Computed values

[HSEsol] Cs₂SnPbSb₂ (Pm): energy of mixing ΔE_mix (reference states: CsSnSb and CsPbSb, both in space group P3m1) = 1.044 meV atom⁻¹